DFT results

Crystal, Space group, Theory, Remark, ΔHf [eV atom⁻¹]
CoPtB, Fmmm, PET-OMat-S (machine-learned potential), doubtful: it relaxed to a cell whose proportions differ from the given one's by over 8%, 0.0